{"compound": "the reaction HCOOH* → HCOO* + H* on Mo(110) precovered with 8.9 Cl per nm²", "system": "1.12 nm² cell", "method": "optB88-vdW//rev-vdW-DF2", "remark": "the same calculation in rev-vdW-DF2 missed its lab check on clean surfaces' barriers; the layer rearranges into a higher form than its reference, and a lower one may exist; it binds differently on the clean surface", "E_TS(covered) − E_TS(clean), both relative to the gas phase [eV]": 1.31}